antipolar orthorhombic (Pbca) ZrO2 with Fe on 6.25% of the cation sites and compensating vacancies on 1.56% of the O sites, stress-free, one quasi-random Zr30Fe2O63 cell by DFT-r2SCAN (remark: not checked against measurements) -> calculated energy gap (counting any defect levels) 2.01 eV
SiI2 adsorbed on Si-terminated CoSi2(111) by detailed balance with unit sticking on rev-vdW-DF2 (remark: this method missed its lab check on binding energies) -> log₁₀ of the desorption rate coefficient in s⁻¹ at 200 °C -7.7, log₁₀ of the desorption rate coefficient in s⁻¹ at 300 °C -3.4, log₁₀ of the desorption rate coefficient in s⁻¹ at 400 °C -0.3